Calculated properties

EAM (force field) gives orthorhombic W3Re in Immm (-1.6% uniaxial strain along [010]) a volume of 15.1 Å³/atom.